| Formula | Space group | System | Method | Remark | Average distance between the defect O atom and 2 neighboring Al atoms [angstrom] |
|---|---|---|---|---|---|
| wurtzite aluminum nitride | P6_3mc | complex of an O substitutional on N and a Zr substitutional on Al, charge state 0, Cs symmetry | PBEsol at r²SCAN's lattice | the ground state's spin is unsure | 1.830 |